Calculated properties

| Formula | Symmetry | Functional | ρ_calc [g cm⁻³] | avg. NN distance rNN [Å] | Lattice constant a [Å] | c [Å] | Mean distance between the yttrium site and the 6 closest atoms [Å] |
|---|---|---|---|---|---|---|---|
| tetragonal Sc4YN5 | I4/mmm | DFT (PBE) | 4.606 | 2.228 | 3.263 | 22.94 | 2.343 |